Relaxed structures from a DFT study of N on C's site at the C core of the 30° Shockley partial in SiC (F-43m)

They can include metastable forms and reference structures, such as a clean host or a free molecule. Learned potentials proposed many of the starting structures, and made any amorphous part.

The defect in the dipole's cell (C287NSi288, charge -1), relaxed in r2SCAN:
576
Lattice="16.4965 -15.1155 0.7512 15.6266 15.1155 -0.6638 0 0 12.3218" pbc="T T T"
C 9.607 7.229 -0.276
Si 20.338 5.347 -0.169
C 20.324 7.233 -0.173
Si 11.402 7.853 -0.193
Si 22.093 7.861 -0.227
C 11.423 9.749 -0.172
Si 13.268 2.821 -0.096
C 13.219 4.708 -0.148
C 18.571 4.716 -0.129
Si 14.999 5.334 -0.127
C 14.984 7.223 -0.136
Si 16.763 7.847 -0.131
C 16.771 9.736 -0.105
Si 13.217 10.37 -0.11
Si 18.545 10.359 -0.122
C 18.571 12.245 -0.068
Si 11.669 0.295 0.042
C 13.268 12.262 -0.038
Si 15.066 12.897 -0.017
C 9.963 -0.377 0.116
Si 10.019 -2.239 0.226
Si 20.63 -2.189 0.176
C 22.52 -5.335 0.315
C 24.321 -2.76 0.331
Si 8.248 -4.819 0.371
Si 24.312 -4.681 0.385
N 8.262 -2.993 0.357
C 6.47 -5.371 0.456
Si 4.701 -2.235 0.552
Si 26.146 -2.173 0.65
C 4.739 -0.343 0.663
Si 3.049 0.318 0.748
C 31.684 -0.322 0.846
Si 29.928 0.318 0.898
C 3.24 2.207 0.917
C 26.304 -0.284 0.953
Si 5.063 2.818 0.978
Si 26.522 2.897 1.137
C 5.101 4.708 1.06
C 26.544 4.77 1.171
Si 6.908 5.319 1.188
Si 8.709 7.871 1.239
C 7.383 -0.53 1.255
C 8.783 2.138 1.317
C 24.751 2.35 1.256
C 10.522 4.699 1.324
Si 22.992 5.388 1.287
C 22.982 7.261 1.297
Si 10.568 2.807 1.385
Si 21.268 2.844 1.398
C 15.9 4.709 1.421
C 21.233 4.731 1.362
Si 12.313 5.331 1.377
Si 17.674 5.335 1.412
C 12.302 7.224 1.361
C 17.656 7.223 1.404
Si 14.09 7.848 1.402
Si 19.429 7.847 1.38
C 14.105 9.741 1.43
C 19.43 9.73 1.4
Si 15.89 10.367 1.447
C 23.086 -0.308 1.487
Si 19.598 0.317 1.546
C 14.176 2.193 1.468
C 19.513 2.205 1.46
Si 15.949 2.821 1.468
C 15.934 12.258 1.51
Si 17.718 12.894 1.5
C 12.52 -0.328 1.619
C 17.842 -0.32 1.579
Si 9.009 0.27 1.579
Si 14.28 0.306 1.581
Si 24.725 0.528 1.59
C 14.402 -12.902 1.695
Si 16.186 -12.271 1.675
C 16.232 -10.383 1.735
Si 18.02 -9.754 1.746
Si 16.224 -4.72 1.741
C 16.171 -2.837 1.689
Si 12.611 -2.208 1.703
Si 17.942 -2.206 1.683
Si 12.692 -9.735 1.782
C 12.691 -7.856 1.801
C 18.033 -7.866 1.768
Si 14.469 -7.231 1.77
Si 19.822 -7.239 1.802
C 14.447 -5.349 1.757
C 19.812 -5.349 1.781
Si 10.896 -4.738 1.819
Si 21.599 -4.714 1.827
C 10.83 -2.856 1.774
C 21.557 -2.824 1.761
Si 23.332 -2.16 1.783
C 23.416 -7.887 1.917
Si 9.133 -7.242 1.895
C 9.116 -5.353 1.904
Si 7.347 -2.295 1.866
C 25.22 -5.331 1.961
Si 5.572 -4.769 2.017
C 5.598 -2.897 2.032
Si 27.024 -4.728 2.109
Si 5.795 0.27 2.123
C 27.065 -2.832 2.186
Si 28.881 -2.216 2.262
C 2.191 -0.328 2.28
Si 0.441 0.315 2.329
C 29.03 -0.321 2.416
Si 27.295 0.325 2.503
C 5.993 2.144 2.509
C 27.378 2.228 2.647
Si 25.658 5.391 2.732
Si 7.82 2.746 2.783
Si 23.887 2.948 2.824
C 7.813 4.662 2.763
C 23.875 4.803 2.815
Si 9.606 5.321 2.838
C 9.608 7.228 2.805
C 22.162 2.226 2.938
C 13.217 4.707 2.933
Si 20.338 5.347 2.911
C 14.986 7.224 2.944
C 20.321 7.23 2.908
Si 16.765 7.849 2.95
Si 11.401 7.854 2.888
Si 22.09 7.864 2.856
C 11.42 9.752 2.909
Si 22.219 0.332 3.037
C 11.48 2.183 2.965
C 16.852 2.196 3.019
Si 13.263 2.818 2.988
Si 18.614 2.828 2.995
C 18.571 4.715 2.951
Si 14.998 5.334 2.954
C 16.777 9.74 2.975
Si 13.214 10.371 2.972
Si 18.555 10.364 2.96
C 13.26 12.264 3.046
C 18.604 12.256 3.008
C 15.187 -0.323 3.125
C 20.484 -0.311 3.113
Si 11.588 0.305 3.136
Si 16.941 0.309 3.106
Si 15.056 12.897 3.065
C 17.061 -12.906 3.204
Si 18.857 -12.275 3.216
C 13.501 -2.843 3.243
C 18.853 -2.835 3.247
Si 15.268 -2.206 3.214
C 9.79 -0.344 3.218
Si 13.529 -12.264 3.255
C 13.567 -10.375 3.307
C 18.907 -10.387 3.286
Si 20.703 -9.763 3.341
Si 15.347 -9.748 3.284
C 15.355 -7.863 3.306
Si 17.137 -7.234 3.305
C 11.783 -5.357 3.344
C 17.121 -5.35 3.29
Si 13.554 -4.723 3.297
Si 18.901 -4.719 3.304
Si 9.949 -2.214 3.324
Si 20.626 -2.195 3.261
C 10.028 -7.855 3.41
C 20.723 -7.869 3.356
Si 11.803 -7.233 3.352
Si 22.516 -7.238 3.43
C 22.522 -5.331 3.395
C 8.182 -2.822 3.442
C 24.331 -2.75 3.408
C 6.453 -5.374 3.538
Si 8.214 -4.738 3.462
Si 24.315 -4.677 3.464
Si 4.767 -2.243 3.632
Si 26.176 -2.185 3.729
C 4.947 -0.354 3.719
Si 3.144 0.304 3.811
C 31.655 -0.323 3.932
C 26.419 -0.315 4.046
Si 29.906 0.318 3.988
Si 24.771 0.527 3.955
C 3.263 2.196 3.991
Si 5.076 2.809 4.052
C 5.106 4.705 4.132
Si 26.535 2.905 4.222
C 24.78 2.343 4.341
C 26.548 4.776 4.251
Si 6.91 5.318 4.265
Si 8.709 7.872 4.318
C 8.75 2.126 4.418
C 10.516 4.692 4.407
C 21.231 4.73 4.443
Si 22.989 5.389 4.374
C 12.301 7.222 4.44
C 22.98 7.258 4.377
C 14.179 2.194 4.546
C 19.509 2.204 4.54
Si 10.555 2.796 4.472
Si 15.951 2.821 4.548
Si 21.263 2.844 4.481
C 15.901 4.709 4.501
Si 12.31 5.327 4.458
Si 17.674 5.334 4.492
C 17.655 7.221 4.485
Si 14.09 7.847 4.481
Si 19.428 7.845 4.46
C 14.105 9.74 4.508
C 19.426 9.727 4.485
Si 15.891 10.366 4.525
C 23.195 -0.273 4.593
Si 14.284 0.306 4.643
Si 19.586 0.316 4.636
C 15.937 12.258 4.584
Si 17.722 12.895 4.572
C 12.53 -0.329 4.667
C 17.834 -0.32 4.664
C 14.395 -12.902 4.776
Si 16.181 -12.269 4.756
C 16.23 -10.381 4.816
Si 18.018 -9.751 4.827
C 18.033 -7.863 4.849
C 14.445 -5.348 4.839
Si 16.221 -4.72 4.823
C 10.854 -2.858 4.838
C 16.168 -2.837 4.77
C 21.573 -2.811 4.841
Si 12.613 -2.213 4.777
Si 17.939 -2.206 4.764
Si 8.934 0.264 4.827
Si 12.694 -9.731 4.864
C 12.691 -7.853 4.884
Si 14.468 -7.229 4.851
Si 19.823 -7.236 4.883
C 19.816 -5.344 4.862
Si 10.892 -4.736 4.887
Si 21.605 -4.706 4.908
Si 23.361 -2.143 4.871
C 23.417 -7.888 4.996
Si 9.134 -7.248 4.962
C 9.124 -5.38 4.959
C 25.219 -5.33 5.042
Si 5.569 -4.772 5.107
Si 7.334 -2.292 5.109
Si 27.022 -4.728 5.194
C 5.577 -2.904 5.154
C 27.06 -2.833 5.28
C 2.202 -0.325 5.325
Si 28.875 -2.21 5.351
Si 0.449 0.315 5.386
Si 5.721 0.294 5.374
C 29.006 -0.314 5.519
Si 27.248 0.338 5.604
C 5.956 2.176 5.609
C 7.339 -0.49 5.684
C 27.377 2.233 5.733
C 7.807 4.673 5.845
Si 25.654 5.391 5.814
Si 7.799 2.763 5.873
Si 23.892 2.906 5.893
C 23.878 4.78 5.891
Si 9.604 5.324 5.919
C 9.608 7.23 5.885
Si 22.089 7.858 5.934
C 11.497 2.185 6.043
C 22.158 2.227 6.013
C 13.221 4.711 6.013
C 18.569 4.713 6.032
Si 15 5.335 6.034
Si 20.336 5.344 5.992
C 14.985 7.224 6.025
C 20.32 7.225 5.988
Si 16.763 7.848 6.03
Si 11.402 7.854 5.968
C 11.424 9.75 5.989
Si 18.545 10.359 6.039
Si 22.253 0.342 6.1
C 16.85 2.196 6.101
Si 13.27 2.824 6.066
Si 18.612 2.827 6.076
C 16.77 9.736 6.056
Si 13.217 10.37 6.051
C 18.57 12.245 6.093
C 13.269 12.262 6.123
Si 15.068 12.897 6.144
C 15.172 -0.322 6.208
C 20.501 -0.305 6.177
Si 11.669 0.301 6.203
Si 16.933 0.309 6.188
C 17.064 -12.906 6.278
Si 13.527 -12.264 6.339
Si 18.861 -12.275 6.291
C 13.499 -2.838 6.329
C 18.856 -2.833 6.325
Si 15.264 -2.205 6.298
Si 20.629 -2.189 6.337
C 9.974 -0.364 6.278
C 13.567 -10.375 6.388
C 18.908 -10.387 6.361
Si 20.705 -9.767 6.417
Si 15.347 -9.747 6.366
C 15.356 -7.862 6.387
C 20.723 -7.872 6.435
Si 11.798 -7.229 6.435
Si 17.137 -7.233 6.386
C 11.775 -5.35 6.427
C 17.122 -5.349 6.37
Si 13.549 -4.718 6.378
Si 18.902 -4.718 6.384
Si 9.992 -2.248 6.393
C 10.021 -7.849 6.495
Si 22.516 -7.24 6.509
C 22.52 -5.334 6.476
Si 8.251 -4.814 6.532
Si 24.312 -4.681 6.546
C 8.274 -2.993 6.527
C 24.321 -2.759 6.492
C 6.462 -5.392 6.617
Si 4.705 -2.234 6.713
Si 26.146 -2.173 6.811
C 4.735 -0.34 6.824
Si 3.048 0.319 6.909
C 31.684 -0.322 7.007
C 26.304 -0.283 7.114
Si 29.928 0.318 7.059
C 3.238 2.208 7.078
Si 5.06 2.822 7.139
C 5.1 4.712 7.221
Si 26.521 2.898 7.299
C 26.543 4.771 7.334
Si 6.907 5.32 7.349
C 7.368 -0.501 7.428
C 24.751 2.349 7.417
Si 22.991 5.386 7.447
Si 8.709 7.872 7.4
C 8.784 2.146 7.478
Si 10.568 2.81 7.544
C 10.524 4.702 7.485
C 21.233 4.729 7.523
Si 12.314 5.332 7.537
C 12.303 7.226 7.522
C 22.982 7.256 7.458
Si 19.429 7.846 7.539
C 23.086 -0.308 7.649
C 14.177 2.194 7.629
C 19.513 2.204 7.621
Si 15.949 2.821 7.629
Si 21.268 2.843 7.559
C 15.9 4.71 7.582
Si 17.674 5.335 7.573
C 17.655 7.222 7.566
Si 14.09 7.849 7.563
C 14.105 9.742 7.591
C 19.429 9.729 7.561
Si 15.89 10.367 7.608
C 17.842 -0.32 7.74
Si 9.005 0.272 7.731
Si 14.281 0.307 7.742
Si 19.597 0.316 7.707
C 15.936 12.259 7.673
Si 17.722 12.893 7.662
Si 16.186 -12.271 7.836
Si 17.942 -2.206 7.844
C 12.524 -0.326 7.78
Si 24.725 0.528 7.752
C 14.402 -12.902 7.855
C 16.232 -10.383 7.895
Si 18.02 -9.754 7.907
Si 12.691 -9.734 7.944
C 18.033 -7.866 7.929
Si 14.468 -7.23 7.931
C 14.446 -5.348 7.918
C 19.812 -5.349 7.942
Si 16.223 -4.72 7.902
C 10.854 -2.853 7.946
C 16.171 -2.836 7.85
C 21.556 -2.824 7.922
Si 12.614 -2.209 7.869
Si 23.332 -2.16 7.944
C 12.69 -7.855 7.963
Si 19.822 -7.239 7.963
Si 10.891 -4.733 7.981
Si 21.599 -4.713 7.988
Si 7.358 -2.3 8.008
C 23.416 -7.886 8.078
Si 9.134 -7.245 8.06
C 9.122 -5.375 8.076
C 25.22 -5.33 8.122
Si 5.574 -4.766 8.17
C 5.591 -2.894 8.204
Si 27.024 -4.727 8.27
C 27.065 -2.832 8.347
Si 5.799 0.276 8.278
Si 28.882 -2.216 8.423
C 2.191 -0.328 8.443
Si 0.442 0.315 8.491
C 29.03 -0.321 8.577
Si 27.295 0.325 8.664
C 5.988 2.151 8.67
C 27.378 2.228 8.808
Si 7.816 2.747 8.94
C 7.813 4.663 8.924
Si 25.658 5.391 8.897
Si 23.887 2.948 8.985
C 23.875 4.803 8.977
Si 9.606 5.321 8.998
C 9.608 7.228 8.966
Si 11.401 7.855 9.048
Si 22.09 7.864 9.012
C 11.48 2.183 9.125
C 22.162 2.227 9.099
Si 13.263 2.818 9.148
C 13.217 4.707 9.094
C 18.571 4.715 9.112
Si 14.998 5.334 9.115
Si 20.338 5.347 9.071
C 14.986 7.224 9.105
C 20.322 7.23 9.068
Si 16.765 7.849 9.11
C 16.777 9.74 9.137
C 11.42 9.752 9.07
Si 13.214 10.371 9.133
Si 18.556 10.364 9.119
Si 22.219 0.332 9.198
C 16.853 2.197 9.18
Si 18.614 2.829 9.156
C 13.26 12.264 9.207
C 18.607 12.256 9.176
Si 15.056 12.897 9.226
C 15.188 -0.323 9.287
C 20.484 -0.31 9.274
Si 11.588 0.304 9.292
Si 16.942 0.31 9.267
C 17.061 -12.906 9.366
Si 13.529 -12.264 9.416
Si 18.857 -12.274 9.377
C 18.907 -10.386 9.448
Si 15.347 -9.748 9.445
C 13.507 -2.842 9.41
C 18.854 -2.835 9.408
Si 15.271 -2.206 9.378
Si 20.626 -2.195 9.422
C 9.791 -0.345 9.376
C 13.567 -10.375 9.468
Si 20.703 -9.763 9.502
C 15.356 -7.862 9.467
C 20.723 -7.869 9.518
Si 11.804 -7.232 9.515
Si 17.137 -7.233 9.466
C 11.784 -5.356 9.508
C 17.121 -5.349 9.451
Si 13.555 -4.722 9.459
Si 18.902 -4.719 9.465
Si 9.95 -2.214 9.474
C 10.028 -7.855 9.579
Si 22.516 -7.238 9.591
C 22.522 -5.331 9.556
Si 8.214 -4.737 9.612
Si 24.315 -4.677 9.625
C 8.181 -2.819 9.636
C 24.331 -2.749 9.569
C 6.454 -5.375 9.697
Si 4.772 -2.244 9.787
Si 26.176 -2.185 9.889
C 4.951 -0.355 9.882
Si 3.147 0.303 9.972
C 31.656 -0.323 10.093
Si 29.906 0.318 10.15
Si 24.771 0.527 10.117
C 26.419 -0.316 10.207
C 3.263 2.195 10.153
Si 5.077 2.808 10.212
C 5.107 4.704 10.295
Si 26.536 2.904 10.384
C 26.549 4.775 10.414
Si 6.91 5.318 10.426
C 24.78 2.344 10.502
Si 22.99 5.391 10.535
C 22.981 7.263 10.538
Si 8.709 7.872 10.479
C 8.748 2.123 10.579
Si 10.554 2.794 10.631
Si 21.264 2.845 10.642
C 10.515 4.691 10.568
C 21.232 4.732 10.604
Si 12.309 5.326 10.618
C 12.3 7.221 10.601
C 17.656 7.222 10.646
Si 14.089 7.847 10.642
Si 19.429 7.845 10.619
C 19.428 9.728 10.646
C 14.178 2.193 10.707
C 19.509 2.205 10.701
Si 15.95 2.821 10.708
C 15.901 4.709 10.662
Si 17.675 5.335 10.653
C 14.105 9.74 10.669
Si 15.891 10.366 10.686
C 15.936 12.258 10.745
Si 17.721 12.895 10.732
C 12.528 -0.331 10.828
C 17.835 -0.32 10.825
C 23.195 -0.273 10.754
Si 14.285 0.306 10.804
Si 19.586 0.317 10.797
C 14.395 -12.902 10.937
Si 16.181 -12.27 10.917
C 16.171 -2.836 10.933
Si 12.616 -2.212 10.939
Si 17.941 -2.205 10.926
C 16.23 -10.381 10.976
Si 18.018 -9.751 10.988
Si 12.695 -9.732 11.025
C 12.693 -7.853 11.045
C 18.034 -7.863 11.01
Si 14.47 -7.23 11.012
Si 19.824 -7.236 11.044
C 14.447 -5.348 11
C 19.816 -5.344 11.023
Si 10.9 -4.739 11.048
Si 16.224 -4.72 10.984
C 10.843 -2.861 11.005
C 21.573 -2.811 11.002
Si 23.361 -2.143 11.032
Si 8.937 0.263 10.976
Si 9.132 -7.243 11.127
C 9.118 -5.356 11.131
Si 21.605 -4.706 11.069
C 23.417 -7.888 11.157
C 25.218 -5.33 11.203
Si 5.569 -4.777 11.258
C 5.595 -2.909 11.325
Si 7.331 -2.287 11.252
Si 27.022 -4.728 11.355
C 27.06 -2.833 11.44
Si 28.875 -2.21 11.511
C 2.204 -0.326 11.487
Si 0.449 0.315 11.547
Si 5.723 0.286 11.532
C 29.006 -0.315 11.68
Si 27.249 0.338 11.765
C 5.961 2.167 11.769
C 7.347 -0.513 11.851
C 27.378 2.232 11.894
Si 7.799 2.761 12.033
C 7.807 4.67 12.006
Si 25.654 5.391 11.975
Si 23.893 2.907 12.054
C 23.879 4.782 12.052
Si 9.604 5.322 12.079
C 11.492 2.178 12.203
C 22.159 2.228 12.174
Si 18.613 2.829 12.237
C 20.501 -0.304 12.338
Si 16.933 0.309 12.349
Si 22.253 0.343 12.261
C 16.851 2.196 12.262
C 17.064 -12.906 12.44
C 15.172 -0.322 12.369
Si 13.528 -12.265 12.5
Si 18.861 -12.276 12.452
C 13.568 -10.376 12.549
C 18.908 -10.388 12.523
Si 15.347 -9.748 12.527
C 15.357 -7.863 12.548
Si 17.138 -7.233 12.547
C 17.123 -5.349 12.531
Si 13.553 -4.72 12.539
Si 18.903 -4.718 12.545
C 13.498 -2.839 12.49
C 18.857 -2.833 12.486
Si 15.266 -2.205 12.459
Si 20.705 -9.768 12.579
C 20.723 -7.872 12.597
Si 11.801 -7.231 12.596
C 11.778 -5.351 12.588
C 10.021 -7.846 12.655
Si 22.516 -7.241 12.67
